| Formula | Symmetry | Functional | Result |
|---|---|---|---|
| Pb2SnO4 | P42/mbc, tetragonal | r²SCAN | main component Vzz of the EFG tensor at Pb -34.5 ×10²¹ V/m²; EFG asymmetry parameter η at the Pb site 0.42; main component Vzz of the EFG tensor at Sn 7.14 ×10²¹ V/m²; EFG asymmetry parameter η at the Sn site 0.35 |
| C9H11Br2NO5 | P-1, triclinic | r2SCAN+rVV10 | volume per atom 10.0 Å³/atom |